Computed values

| crystal | method | remark | Al-C bond length in the transition state (breaking bond) [Å] | absolute value of the transition-state imaginary frequency, frozen slab [cm^-1] | net adsorbate charge at the transition state from Bader analysis [e] | ZPE correction to Ea,fwd [eV] |
|---|---|---|---|---|---|---|
| Al–ligand bond scission in Al(CH3CH(CH2)CH3)F* yielding AlF* and CH3CH(CH2)CH3* on the Al/Ni-terminated (110) surface of NiAl | rev-vdW-DF2 | - | 3.06 | 27 | 0.05 | -0.05 |
| bond scission of adsorbed AlH(CH3)2Cl that gives AlH(CH3)Cl* and CH3* on the Al-terminated (100) surface of RuAl | rev-vdW-DF2 | a lower path, on which other bonds change too, may exist | 3.09 | 145 | -1.08 | -0.04 |